Calculated properties

crystal & space group & case & theory & result \\
\hline
MoAu₅ intermetallic & P2/m & - & PBEsol+SOC & D(E) averaged from about 0.4 eV below to about 0.4 eV above EF 0.801 states/eV per atom; maximum local spin moment 1.562 μB; largest magnitude of the atomic orbital moment μL 0.031 μB \\
tantalum molybdenum nitride (Ta₅MoN₆) & Imm2 & - & LAK & D(E) averaged from about 0.4 eV below to about 0.4 eV above EF 0.254 states/eV per atom \\
HfZr₅Rh₄Cu₂ intermetallic & I4mm & - & r²SCAN-L & D(E) averaged from about 0.4 eV below to about 0.4 eV above EF 0.853 states/eV per atom \\
ZrTi₇C₂N₂ & Imm2 & - & GGA-PBEsol & D(E) averaged from about 0.4 eV below to about 0.4 eV above EF 0.604 states/eV per atom; isotropic shear modulus μ (Hill approximation) 118.8 GPa; E_VRH 298.0 GPa; maximum zone-centre vibrational frequency of the computational cell 685.8 cm⁻¹; ΔH_mix relative to Zr₄CN (Cmmm) and Ti₄CN (Cmmm) 23.25 meV atom⁻¹; Poisson's ratio (Hill) 0.254 \\
Nb3VAu2 & P1 & - & r²SCAN+D3(BJ)-ATM+SOC & D(E) averaged from about 0.4 eV below to about 0.4 eV above EF 0.897 states/eV per atom \\
L12 TiPd3 & Pm-3m & - & GGA-PBEsol & D(E) averaged from about 0.4 eV below to about 0.4 eV above EF 0.872 states/eV per atom; maximum zone-centre vibrational frequency of the computational cell 256.1 cm⁻¹ \\
Ta₂TiSi₃C₆ & P3m1 & +3.6% shear, axes [0001] and [112̄0] & GGA-PBEsol & D(E) averaged from about 0.4 eV below to about 0.4 eV above EF 0.310 states/eV per atom; strain energy 2.155 meV atom⁻¹; stress in shear 1.540 GPa \\
tantalum platinum silicide (TaPtSi) & Pnma & - & GGA-PBEsol & D(E) averaged from about 0.4 eV below to about 0.4 eV above EF 0.521 states/eV per atom; isotropic shear modulus μ (Hill approximation) 83.30 GPa; E_VRH 224.3 GPa; Poisson's ratio (Hill) 0.347; longitudinal sound velocity vl (polycrystalline) 4.867 km/s; transverse wave speed cT in a polycrystalline solid 2.357 km/s \\
Zr₄NiCo intermetallic & I422 & - & HSE & D(E) averaged from about 0.4 eV below to about 0.4 eV above EF 0.814 states/eV per atom; maximum zone-centre vibrational frequency of the computational cell 203.7 cm⁻¹ \\
titanium tantalum aluminum carbide (TiTa₂AlC₂) & P6₃/mmc & - & WC & D(E) averaged from about 0.4 eV below to about 0.4 eV above EF 0.285 states/eV per atom \\
YSn intermetallic & P2₁/m & - & SG4 & D(E) averaged from about 0.4 eV below to about 0.4 eV above EF 0.549 states/eV per atom \\
TiZn intermetallic & Cmmm & - & optB88-vdW & D(E) averaged from about 0.4 eV below to about 0.4 eV above EF 0.779 states/eV per atom \\